Ba<sub>2</sub>Pt<sub>4</sub>Sn<sub>3</sub>Ge [No. 115] by r2SCAN -> ħω_p (intraband, unscreened) 4.21 eV, lowest unscreened intraband plasma energy over electric-field directions 2.36 eV, lowest plasmon frequency 11.76 eV, quasi-static Q<sub>LSPR</sub> (−ε<sub>1</sub>/ε<sub>2</sub>) at 633 nm 0.76, absorptance averaged over the solar spectrum in the opaque limit 38 %, visible transmittance T<sub>vis</sub> at a film thickness of 10 nm 39 %
Sc<sub>5</sub>Sb<sub>3</sub> [No. 62], 121Sb Mössbauer spectrum by r2SCAN -> site-averaged isomer shift δ<sub>IS</sub> (rel. to InSb) 1.80 mm/s
Li<sub>4</sub>PtCrO<sub>6</sub> [No. 5] by r2SCAN -> Cr local moment 1.73 μB
AlPSe<sub>4</sub> [No. 23] by r²SCAN+rVV10 -> band gap pressure coefficient -225 meV/GPa, calculated ∂E<sub>g</sub>/∂(ln V) 2.72 eV, calculated hydrostatic deformation potential of the lowest direct gap (dE/d ln V) 1.10 eV, modulus of hydrostatic compression 12.1 GPa
TiNbPdAl [No. 99] by r2SCAN -> 3p orbital population per Al atom (occupied states) 2.2, normalized first moment of the occupied Al 3p projected density of states about E<sub>F</sub> -3.67 eV
MgPd<sub>7</sub>Pt<sub>4</sub> [No. 2] by r2SCAN -> average volume per atom 15.0 A^3/atom
TaTeSe [No. 11] by r²SCAN+rVV10 -> stiffness coefficient c<sub>44</sub> 12.8 GPa, stiffness coefficient c<sub>55</sub> 13.1 GPa, stiffness coefficient c<sub>66</sub> 48.8 GPa, stiffness coefficient c<sub>15</sub> 2.8 GPa, stiffness coefficient c<sub>25</sub> -5.8 GPa, stiffness coefficient c<sub>35</sub> 4.0 GPa
C<sub>24</sub>H<sub>24</sub>F<sub>6</sub>PS<sub>16</sub> [No. 2] by r²SCAN+rVV10 -> orbital-resolved DOS at E<sub>F</sub> for C 2p (eV⁻¹ per C atom) 0.057, orbital-resolved DOS at E<sub>F</sub> for H 1s (eV⁻¹ per H atom) 0.00, orbital-resolved DOS at E<sub>F</sub> for P 3p (eV⁻¹ per P atom) 0.00, orbital-resolved DOS at E<sub>F</sub> for S 3p (eV⁻¹ per S atom) 0.15, orbital-resolved DOS at E<sub>F</sub> for F 2p (eV⁻¹ per F atom) 0.00
CsKS3 [Cmc21] by HSE06 -> calculated VBM–CBM gap 2.51 eV
Y<sub>6</sub>GaBi<sub>2</sub> [No. 189] by r²SCAN+rVV10 -> Ga local moment -0.11 μB
eta-Fe<sub>5</sub>Si<sub>3</sub> by r2SCAN -> N(E<sub>F</sub>) 0.56 per eV per atom
Sr<sub>5</sub>Si<sub>2</sub>N<sub>6</sub> [No. 15] by r2SCAN -> calculated lowest direct bandgap 2.00 eV
BaNiGa [No. 12] by r²SCAN+rVV10 -> formation enthalpy -0.34 eV/atom
Cu<sub>3</sub>Ti<sub>8</sub>S<sub>16</sub> [No. 12] by r2SCAN -> d<sub>NN</sub>(Cu–S) 2.40 Å, d<sub>NN</sub>(Ti–S) 2.41 Å
YFeAl<sub>11</sub> [No. 12] by r2SCAN -> stiffness coefficient c<sub>44</sub> 54.1 GPa, stiffness coefficient c<sub>55</sub> 51.9 GPa, stiffness coefficient c<sub>66</sub> 48.4 GPa, stiffness coefficient c<sub>15</sub> -0.4 GPa, stiffness coefficient c<sub>25</sub> -9.3 GPa, stiffness coefficient c<sub>35</sub> 5.2 GPa
MgZn2Ga5 [Immm] by r2SCAN -> N(E<sub>F</sub>) 0.29 per eV per atom